PBEsol run on rutile cell of 8 TiO2 formula units in which 1 Mg and 2 Sb occupy Ti sites, most stable configuration found, fully relaxed cell, orthorhombic Imm2 (remark: not checked against measurements; its symmetry isn't settled; a negative frequency is imaginary) finished: lowest zone-center optical phonon (24-atom cell, no LO-TO splitting) = -4 cm-1, highest zone-center optical phonon (24-atom cell, no LO-TO splitting) = 797 cm-1
optB88-vdW//rev-vdW-DF2 run on Ti(N(CH3)2)3 adsorbed on Si-terminated TiSi(210) (axes b < c < a) (remark: the same calculation in rev-vdW-DF2 missed its lab check) finished: formation energy (against Ti(s), CH4(g), NH3(g) and H2(g)) = 1.62 eV
binary-encounter-Bethe (BEB) theory on Hartree-Fock orbitals with an ωB97M-V threshold run on gaseous Ru(OH), name: hydroxoruthenium (remark: not checked against measurements; Hartree-Fock's electronic state may differ from DFT's) finished: electron-impact ionization rate coefficient (Maxwellian electrons, kT = 2 eV) = 5.4e-16 m³/s, electron-impact ionization rate coefficient (Maxwellian electrons, kT = 3 eV) = 3.2e-15 m³/s, electron-impact ionization rate coefficient (Maxwellian electrons, kT = 5 eV) = 1.6e-14 m³/s, electron-impact ionization rate coefficient (Maxwellian electrons, kT = 10 eV) = 6.8e-14 m³/s
r²SCAN run on amorphous InGaZnO4 (cooled at 3 K/ps), In atom (bonded to 6 O at 2.11 to 2.39 Å), defect-free, quenched sample 3 (remark: such values missed their lab check, which had only other elements; a learned potential made the glass; the sign means little, as η is near 1) finished: quadrupole coupling C_Q of ¹¹⁵In = 202 MHz, field-gradient asymmetry η = 0.94
ωB97X-D3(BJ) run on gaseous GeCl3(OAc)⁺, doublet, cation of: (acetato)trichlorogermane finished: zero-point energy = 1.513 eV
HSE06 run on α-quartz SiO2 [P3221], Zr on Si's site, charge -1, spin 1/2, about C2 symmetry, nucleus: Zr with 4 O at 2.00 to 2.02 Å, part of the defect and with the most spin (remark: hardly checked against measurements for such a metal; a lower, rearranged state exists; the orbital term is left out, and may be large; the isotropic part lacks core polarization) finished: axial ⁹¹Zr hyperfine coupling b (A∥ = a + 2b) = -6.44 MHz
rev-vdW-DF2 run on the reaction CH3CHCH2* → CH2CHCH2* + H* on Ni(111) (remark: not checked against measurements) finished: reaction energy (each species adsorbed separately) = -0.25 eV
PBE0-D3(BJ)/SMD//B3LYP-D4 run on aqueous-phase hydrolysis of the Si–O linkage in Si(OSiH3)2(CH3)-OSiH3, a cluster mimicking a low-dielectric-constant organosilicate, with the assistance of H3PO4, 3 extra explicit H2O, [etchant] = 1 M, direct, adduct-free alternative to the lowest pathway found (remark: this method missed its lab check) finished: Gibbs energy barrier at 25 °C (largest rise from the reactants or any minimum reached first) = 104.0 kJ/mol
HSE06 run on zircon-type ZrSiO4, O vacancy defect, charge-state-specific ground-state geometry (remark: the supercell may bias an open shell's anisotropy; not checked against measurements) finished: slope of the formation energy with tensile biaxial strain in the (001) plane (charge -1, Fermi level at the valence band top) = -14 meV/%, slope of the formation energy with tensile strain under uniaxial stress along [100] (charge -1, Fermi level at the valence band top, minimum over orientations) = -37 meV/%, slope of the formation energy with tensile strain under uniaxial stress along [100] (charge -1, Fermi level at the valence band top, maximum over orientations) = 23 meV/%
r2SCAN + a wind-force scattering model run on orthorhombic ZrSi2 [Cmcm], jump of one matrix zirconium atom into an adjacent vacant zirconium site, hop length 3.64 Å, hop vector (0, -0.21, -0.5) in units of the lattice vectors a, b, c (remark: this method missed its lab check; another atom leaves its site on the way; its sign is often wrong in transition metals) finished: electron-wind coefficient K, the wind's effective charge times the resistivity (negative if pushed along the electron flow) (current along the jump) = 156 μΩ cm, electron-wind coefficient K, the wind's effective charge times the resistivity (negative if pushed along the electron flow) (current along b) = 434 μΩ cm, electron-wind coefficient K, the wind's effective charge times the resistivity (negative if pushed along the electron flow) (current along c) = -665 μΩ cm
HISS run on AlN, Ge atom occupying a N lattice site, M_tot = 1 μ_B at q = 0, M_tot = 0 μ_B at q = -1 finished: mass-weighted displacement ΔQ between the charge states (0/-1) = 1.53 amu^½ Å, largest displacement of an atom between the charge states (0/-1) = 0.12 Å
PBE0-D3(BJ) run on gas-phase reaction MnCp2 → MnCp + Cp (remark: not checked against measurements; a ground state's spin is unsure) finished: bond dissociation enthalpy at 298 K = 281.9 kJ/mol, reaction entropy at 298 K and 1 bar = 154 J/(mol K)
rev-vdW-DF2 run on Pt4 cluster adsorbed on the clean (-111) surface of monoclinic HfO2, adsorption only, no surface reaction (remark: the same calculation in r2SCAN+rVV10 missed its lab check) finished: energy of the heaped or upright form less the flat-lying form = -0.70 eV
r2SCAN+rVV10 run on rock salt GaN with Zn on 16.7% of the cation sites and Si on 16.7% of the cation sites, stress-free, one quasi-random Ga32Zn8Si8N48 cell (remark: this method missed its lab check) finished: energy relative to the wurtzite phase = 822.9 meV per formula unit
r2SCAN-D4//ωB97X-D3(BJ) run on gas-phase dissociative ionization e⁻ + n-C3F7OCF=CF2 → CF3CF2CFOCFCF2⁺ + F + 2 e⁻, parent molecule: perfluoro(propyl vinyl ether) finished: thermochemical threshold energy at 0 K = 12.96 eV
PBEsol (partly with r2SCAN force constants) + T-matrix and Boltzmann transport run on diamond cubic Si [Fd-3m], Rh on Si's site, charge +1, no free-carrier scattering (remark: the same calculation in r2SCAN missed its lab check on dopants that give free carriers; from a small supercell, whose images affect the defect strongly) finished: lattice thermal conductivity at 300 K (1e17 defects/cm³) = 131 W/(m K), lattice thermal conductivity at 300 K (1e18 defects/cm³) = 127 W/(m K), lattice thermal conductivity at 300 K (1e19 defects/cm³) = 108 W/(m K), lattice thermal conductivity at 300 K (1e20 defects/cm³) = 64.1 W/(m K), lattice thermal conductivity at 300 K (1e21 defects/cm³) = 23.3 W/(m K)